| formula | system | method | remark | quadrupole interaction constant C_Q of the ⁷¹Ga nucleus [MHz] |
|---|---|---|---|---|
| amorphous In-Ga oxide (In:Ga = 1:2) | Ga atom (bonded to 4 O; 3.67 Å from the defect) at interstitial H (charge -1; as H on metal; nearest metals Ga at 1.6 Å, In at 2.5 Å, Ga at 2.7 Å, Ga at 2.8 Å and In at 3.5 Å) | LAK on r²SCAN geometries | such values missed their lab check; a learned potential made the glass; usually not the lowest form at this charge; includes a lasting rearrangement of the glass | 13.3 |